Task: estimate the HSE06 hybrid DFT result for a neutral V_S center (site 1 of 4) in MgZn7S4Se4 (P3m1) (48-atom simulation cell, with respect to the elemental phases) (remark: doubtful: it includes the strain energy of another functional's geometry).
Answer: E_form 4.0 eV

Q: What does HSE06 hybrid DFT give for a CdCN2(11-20) slab (R-3m) (slab thickness = 15.9 Å)?
A: The calculated electronic band gap is 3.3 eV.

Task: estimate the optB88-vdW result for a neutral Sn vacancy (site 2 of 2) in Sn4PtS10 (P-3m1) (45-atom cell, from the pure elements) (remark: doubtful: it includes the strain energy of another functional's geometry).
Answer: E_form 2.6 eV

Q: What does PET-MAD-S 1.6 (machine-learned potential) give for Pd8CuSi2 (Immm)?
A: The minimum optical phonon frequency ω_min at the Γ point (imaginary modes negative) is 71.17 cm-1.